First-principles data

According to r2SCAN+rVV10, Sr2RhP (R3m) has an interband ε2 (0.5 eV) of 60, an interband ε2 (0.75 eV) of 22, an interband ε2 (1 eV) of 20, an interband ε2 (1.25 eV) of 12, an interband ε2 (1.5 eV) of 7.1 and an interband ε2 (2 eV) of 5.0.
According to r2SCAN meta-GGA, La₂ZrAg (P4/mmm) has an interband ε2 (3 eV) of 9.2 and an interband ε2 (5 eV) of 4.5.
According to r2SCAN meta-GGA, YNiSi (P-6m2) has a reflectance (450 nm) of 35 %, a reflectance (550 nm) of 62 %, a reflectance (633 nm) of 66 % and a reflectance (650 nm) of 66 %.
According to HSE06 hybrid DFT, Ba₃Ca₃As₂P₄ (P-62m) has a calculated least direct gap of 1.09 eV and a calculated band gap with spin-orbit coupling of 0.69 eV.
At the r2SCAN meta-GGA level, Ag₄Zn₂Al₅ (C2/m) shows a states at the Fermi level of 0.19 per eV per atom.
According to r2SCAN meta-GGA, YFe4Ga (F-43m) has an interband ε2 (3 eV) of 13 and an interband ε2 (5 eV) of 10.
According to r2SCAN meta-GGA, ScCo2Ga (P4/mmm) has an electrons per atom (filled shells, Ga 4p) of 2.7 and a band centre from the Fermi level (filled shells, Ga 4p) of -3.33 eV.
According to r2SCAN meta-GGA, Zr₈ON₂ (C2/m) has a states at the Fermi level per eV per atom of its element (Zr 4d) of 0.69, a states at the Fermi level per eV per atom of its element (O 2p) of 0.046 and a states at the Fermi level per eV per atom of its element (N 2p) of 0.047.
According to r2SCAN+rVV10, LiAg2RhBr6 (R3) has an energy above hull of 39 meV/atom, a cohesive energy of 2.98 eV/atom and a density of 5.32 g/cm³.
At the r2SCAN+U level, perovskite YTiO₃ shows a Curie temperature of 55 K, a mean field temperature of 76 K, a Curie Weiss temperature of 76 K, a magnon bandwidth of 75 meV, a spin wave stiffness of 100 meV Å² and an exchange stiffness of 0.69 pJ/m. Experiment gives YTiO3 (Pnma) a Curie temperature of 30 K (GdFeO3 type, approximate) and a Curie-Weiss temperature of 33 K (magnetic susceptibility).
According to r2SCAN meta-GGA, Ti₃Ir₄Zn (Pmma) has an absorption of a small sphere in water (400 to 700 nm) of 8.5 μm²/μm³ and an absorption of a small sphere in water (700 to 1350 nm) of 4.4 μm²/μm³.
According to r2SCAN+U, Ba₄CoRe₂O₁₂ (R-3m) has a mean Bader basin volume (Ba) of 21.4 Å³, a mean Bader basin volume (Co) of 9.1 Å³, a mean Bader basin volume (Re) of 8.5 Å³ and a mean Bader basin volume (O) of 12.5 Å³.